Simulation summary

When a barium-for-cesium substitution (Ba_Cs) in tetragonal CsO2 in I4/mmm (substitution level 1/8) is calculated with r²SCAN, the D(E) averaged from about 0.4 eV below to about 0.4 eV above EF is 1.354 states/eV per atom.
We ran SCAN on a neutral vacant arsenic site (Va_As) (next to 1 As and 3 Pt) in AuPt3As8 in R-3 (24-atom supercell, referenced to the pure elements) (remark: doubtful: it includes the strain energy of another functional's geometry) and found that its energy of formation is 2.84 eV.
We ran GGA-PBEsol on the GaWSrO5(010) surface in C2/c (9.1 Å thick film) and found that its VBM depth below vacuum is 5.62 eV.
We ran vdW-DF3-opt2 on a (0001)-oriented slab of RuV2 (≈13-Å-thick layer, film plane {111} in the underlying cubic frame, outermost V exchanged for Nb) and found that its work function Φ is 3.72 eV.
We ran HSE on the Pd4W(001) surface in I4/m (7.6 Å thick film) and found that its work function Φ is 4.84 eV.
When V substituting for Te in Ag2TeSe4 in Pbam (1 in 4) is calculated with r²SCAN, the unit cell dimension a is 5.576 Å, the b-axis lattice constant is 15.08 Å, the c is 4.010 Å, the ⟨d⟩ from the doped site to its 6 NNs is 2.607 Å and the ΔV/V (per-atom volumes) is -3.981 %.
We ran r2SCAN+rVV10 on Nb3TaAg4O12 in Im-3m and found that its hole effective mass (harmonic mean over directions) is 1.566 m0.
When a sheet of Hf2VSnSe8 in P2/m (2 layers) is calculated with r2SCAN+D3(BJ) (remark: not the ground state; doubtful), the maximum atom-resolved spin moment is 1.203 Bohr magnetons.
We ran HSEsol on a neutral interstitial helium atom (He_i) in SnTi3C in Cmcm (30-atom host supercell) and found that its D(E) averaged from about 0.4 eV below to about 0.4 eV above EF is 0.444 states/eV per atom.
When the Co4Cr(001) surface in I4/m (5.2 Å thick film) is calculated with r²SCAN (remark: doubtful: the cells may be in different spin or electronic states, so their differences needn't come from the stated change), the surface formation energy is 2.45 J/m2.
We ran r²SCAN on the AuMg2Ba(11-20) surface in R3m (4.8 Å thick film) and found that its average nearest-neighbor distance ⟨dNN⟩ is 2.853 Å, its slab thickness between the outermost nuclei is 2.966 Å and its minimum nearest-neighbour distance is 2.651 Å.
When a lead-for-tin substitution (Pb_Sn) in SnIn3 in P4/mmm (substitution level 1/8) is calculated with GGA-PBEsol, the D(E) averaged from about 0.4 eV below to about 0.4 eV above EF is 0.483 states/eV per atom.
When a zirconium-for-scandium substitution (Zr_Sc) in GaCoIrSc in F-43m (substitution level 1/8) is calculated with r2SCAN+rVV10, the D(E) averaged from about 0.4 eV below to about 0.4 eV above EF is 0.373 states/eV per atom and the maximum atom-resolved spin moment is 0.906 Bohr magnetons.
We ran HSE on Cu3NiSr2Si2 in P3m1 and found that its theoretical bandgap energy is 0.00 eV.
We ran PBEsol+SOC on the PdPt2Fe3(110) surface in P4/mmm (7.6 Å thick film) and found that its theoretical bandgap energy is 0.00 eV.
We ran GAM on InAgSO in P2/m (remark: doubtful: the cell's symmetry or starting geometry may have kept it from a lower structure) and found that its formation energy from the elements is -0.49 eV/atom.